Simulation summary

When the (110) surface of CsCl-type LaAg (Pm-3m) (15.9 Å film) is calculated with DFT-HSE06, the work function is 2.8 eV. We ran r2SCAN+rVV10 on the (100) surface of HfMn2P2 (I4/mmm) (5.7 Å film) and found that its work function is 4.4 eV. We ran HSEsol on a (001)-oriented surface of Nb<sub>8</sub>Fe (Fmmm, orthorhombic) (6.8 Å slab) and found that its work function is 4.8 eV. We ran DFT-PBEsol on a (100)-oriented surface of Sc<sub>5</sub>S<sub>2</sub> (C2/c, monoclinic) (14.5 Å slab) and found that its work function is 3.5 eV. We ran r2SCAN+SOC on the (010) surface of Ti4Mo (P21/m) (8.7 Å film) and found that its work function is 4.2 eV. We ran DFT-r2SCAN on a (111)-oriented surface of Ca<sub>6</sub>Mg<sub>2</sub>N (Fm-3m, cubic) (17.7 Å slab) and found that its work function is 3.3 eV. When a (11-20)-oriented slab of RuAgCu<sub>2</sub> (approximately 8 Å thick) is calculated with MS1 (remark: doubtful), the work function is 4.3 eV. We ran DFT-r2SCAN on the (100) surface of ZrTa2WC4 (I-4m2) (4.5 Å film) and found that its work function is 3.0 eV. When a (11-20)-oriented surface of Co<sub>4</sub>NiCu<sub>2</sub> (R-3m, rhombohedral) (4.9 Å slab) is calculated with DFT-r2SCAN, the work function is 4.4 eV. When a (001)-oriented surface of TiV<sub>3</sub> (Cmcm, orthorhombic) (8.4 Å slab) is calculated with HSEsol, the work function is 4.7 eV. We ran r2SCAN+SOC on the (100) surface of ScRuPtSn (I-4m2) (6.4 Å film) and found that its work function is 4.1 eV. We ran DFT-HSE06 on a (001)-oriented surface of Ag<sub>4</sub>Cu (Cmcm, orthorhombic) (6.0 Å slab) and found that its work function is 4.1 eV.